Simulation summary

## WSe2O (P4/mmm)
LDA results
remark: doubtful: the cell and its end members may not have kept one structure
energy of mixing from WO3 and WSe3 in the Pm-3m structure: -51.26 meV/atom